Calculated properties

[r²SCAN] TiW₇PdBi (P4/nmm): volume = 17.3 Å³/atom